{"formula": "orthorhombic RuRh5Al6", "sg": "Immm, no. 71", "case": "(001) surface plane, film thickness 18.9 Å", "xc": "HSE03", "remark": "doubtful: it includes the strain energy of another functional's geometry", "surface formation energy [J/m2]": 2.26}
{"formula": "tetragonal Mg4HfAg5", "sg": "P4/mmm, no. 123", "case": "(101) surface plane, film thickness 9.4 Å", "xc": "HSE06", "remark": "doubtful: it includes the strain energy of another functional's geometry", "surface formation energy [J/m2]": 1.17}
{"formula": "Ca6Mg2N", "sg": "Fm-3m", "case": "(111) surface, 11.8 Å film", "xc": "PET-OMat-S (machine-learned potential)", "surface formation energy [J/m2]": 0.39}
{"formula": "orthorhombic KPbF2Br", "sg": "Cmcm, no. 63", "case": "(100) surface plane, film thickness 8.9 Å", "xc": "HSE06", "surface formation energy [J/m2]": 0.28}
{"formula": "Mg4GaSn5", "sg": "P4/mmm", "case": "(101) surface, 9.9 Å film", "xc": "HSE06", "remark": "doubtful: it includes the strain energy of another functional's geometry", "surface formation energy [J/m2]": 0.54}
{"formula": "SrHfIr2Al", "sg": "I-4m2", "case": "(100) surface, 12.7 Å film", "xc": "optB88-vdW", "remark": "doubtful: it includes the strain energy of another functional's geometry", "surface formation energy [J/m2]": 1.66}
{"formula": "Ir3Zn", "sg": "I4/mmm", "case": "(100) surface, 3.8 Å film", "xc": "HSE06", "remark": "doubtful: it includes the strain energy of another functional's geometry", "surface formation energy [J/m2]": 2.35}
{"formula": "rhombohedral GaAl3PSb3", "sg": "R3m, no. 160", "case": "(11-20) surface plane, film thickness 6.4 Å", "xc": "PET-OMat-S (machine-learned potential)", "surface formation energy [J/m2]": 0.52}
{"formula": "tetragonal CrAl4", "sg": "I4/m, no. 87", "case": "(101) surface plane, film thickness 12.1 Å", "xc": "HSE06", "remark": "doubtful: it includes the strain energy of another functional's geometry", "surface formation energy [J/m2]": 0.62}
{"formula": "tetragonal Mn5Fe2Ni3", "sg": "P4/mmm, no. 123", "case": "(110) surface plane, film thickness 4.0 Å", "xc": "SevenNet-l3i5 (machine-learned potential)", "surface formation energy [J/m2]": 1.51}
{"formula": "Lu5Ir2", "sg": "C2/c", "case": "(110) surface, 11.6 Å film", "xc": "PBEsol", "surface formation energy [J/m2]": 1.37}
{"formula": "monoclinic Co2Cu5", "sg": "C2/m, no. 12", "case": "(100) surface plane, film thickness 8.2 Å", "xc": "vdW-DF-cx", "remark": "doubtful: it includes the strain energy of another functional's geometry", "surface formation energy [J/m2]": 2.53}
{"formula": "orthorhombic NiBi", "sg": "Cmcm, no. 63", "case": "(100) surface plane, film thickness 3.7 Å", "xc": "MS-PBEl", "remark": "doubtful: it includes the strain energy of another functional's geometry", "surface formation energy [J/m2]": 0.53}
{"formula": "trigonal BeZn2SeTe2", "sg": "P3m1, no. 156", "case": "(11-20) surface plane, film thickness 6.1 Å", "xc": "HSE06", "surface formation energy [J/m2]": 0.32}
{"formula": "rhombohedral TiNb2Mo4Al", "sg": "R-3m, no. 166", "case": "(10-10) surface plane, film thickness 6.5 Å", "xc": "HSE06", "remark": "doubtful: it includes the strain energy of another functional's geometry", "surface formation energy [J/m2]": 2.75}
{"formula": "β-MoGe2", "sg": "I4/mmm", "case": "(100) surface, 9.9 Å film", "xc": "SCAN+rVV10", "remark": "doubtful: it includes the strain energy of another functional's geometry", "surface formation energy [J/m2]": 2.43}
{"formula": "tetragonal BaPt2Zn2", "sg": "I4/mmm, no. 139", "case": "(100) surface plane, film thickness 6.5 Å", "xc": "r²SCAN", "surface formation energy [J/m2]": 0.96}
{"formula": "tetragonal AuGeP2", "sg": "I-42d, no. 122", "case": "(110) surface plane, film thickness 9.8 Å", "xc": "HSE06", "remark": "doubtful: it includes the strain energy of another functional's geometry", "surface formation energy [J/m2]": 0.52}
{"formula": "tetragonal CaYRh2", "sg": "P4/mmm, no. 123", "case": "(110) surface plane, film thickness 7.1 Å", "xc": "PBEsol", "surface formation energy [J/m2]": 1.36}
{"formula": "BaGaSbF", "sg": "P4/nmm", "case": "(100) surface, 9.6 Å film", "xc": "PBEsol", "surface formation energy [J/m2]": 0.38}
{"formula": "trigonal MgPb2Se3", "sg": "P-3m1, no. 164", "case": "(10-10) surface plane, film thickness 3.6 Å", "xc": "SG4", "remark": "doubtful: it includes the strain energy of another functional's geometry", "surface formation energy [J/m2]": 0.50}
{"formula": "IrB3", "sg": "P-6m2", "case": "(11-20) surface, 4.4 Å film", "xc": "SG4", "surface formation energy [J/m2]": 2.47}
{"formula": "monoclinic SrY4Se5", "sg": "C2/m, no. 12", "case": "(110) surface plane, film thickness 7.7 Å", "xc": "PBEsol", "surface formation energy [J/m2]": 1.04}
{"formula": "monoclinic BaAgSbSe3", "sg": "P2_1/m, no. 11", "case": "(010) surface plane, film thickness 12.7 Å", "xc": "r²SCAN", "remark": "doubtful: it includes the strain energy of another functional's geometry", "surface formation energy [J/m2]": 0.43}
{"formula": "Ag3Te", "sg": "P63/mmc", "case": "(0001) surface, 7.1 Å film", "xc": "r2SCAN+SOC", "surface formation energy [J/m2]": 0.60}
{"formula": "orthorhombic CoIn2", "sg": "Fddd, no. 70", "case": "(100) surface plane, film thickness 3.9 Å", "xc": "HSE06", "remark": "doubtful: it includes the strain energy of another functional's geometry", "surface formation energy [J/m2]": 0.32}
{"formula": "rhombohedral BaCu2In", "sg": "R-3m, no. 166", "case": "(11-20) surface plane, film thickness 9.0 Å", "xc": "HSE06", "remark": "doubtful: it includes the strain energy of another functional's geometry", "surface formation energy [J/m2]": 0.75}
{"formula": "hexagonal La6IrSn2", "sg": "P-62m, no. 189", "case": "(10-10) surface plane, film thickness 7.3 Å", "xc": "vdW-DF-cx", "remark": "doubtful: it includes the strain energy of another functional's geometry", "surface formation energy [J/m2]": 1.17}
{"formula": "tetragonal Cu8Ge", "sg": "I4/mmm, no. 139", "case": "(100) surface plane, film thickness 15.3 Å", "xc": "vdW-DF3-opt1", "remark": "doubtful: it includes the strain energy of another functional's geometry", "surface formation energy [J/m2]": 1.74}
{"formula": "monoclinic Ba2SbSnP", "sg": "P2_1/m, no. 11", "case": "(100) surface plane, film thickness 14.7 Å", "xc": "PBEsol", "surface formation energy [J/m2]": 0.28}
{"formula": "tetragonal MoIr2", "sg": "I4_1/amd, no. 141", "case": "(001) surface plane, film thickness 5.8 Å", "xc": "HSE06", "remark": "doubtful: it includes the strain energy of another functional's geometry", "surface formation energy [J/m2]": 3.94}
{"formula": "hexagonal Be2Hf", "sg": "P6/mmm, no. 191", "case": "(11-20) surface plane, film thickness 3.8 Å", "xc": "PBEsol", "surface formation energy [J/m2]": 2.59}